First-principles data

Within r2SCAN+rVV10, the band of the bend of CH bonded to two C and Ir (mixed with the skeletal bend at CH bonded to two C and Ir; the 2nd highest in wavenumber of 5 such; one mode per cell) at the reacting site after the step O-H* + Ir(MeCp)(chd) → O-Ir(chd)* + MeCpH (chd = 1,3-cyclohexadiene) on (101)-oriented alpha-cristobalite SiO2 with 4.9 Q3 Si-OH surface sites per nm² (cell covering 1.6 square nanometres) (remark: not checked against measurements; the product may have lower forms) is found to have an IR intensity per cell with the field normal to the surface of 2.2 km/mol.